Simulation summary

According to r2SCAN-D4/SMD//B3LYP-D4, aqueous Si-N bond scission in Si(NH2)2(OH)-N(SiH3)2 (a cluster representing silicon nitride) by HF in the presence of H3O⁺ (with 3 extra water molecules treated explicitly, 1 mol L⁻¹ preassembled etchant, via an associative pathway) (remark: this method missed its lab check; the change with temperature is unreliable; probably overstates the barrier, as another protonated group would leave first; ωB97M-V's Si-N barriers are far below those from measured etch rates) has a log10(k_Eyring/s⁻¹) per bond at 80 °C with 1 mol/L pre-associated etchant of 7.9.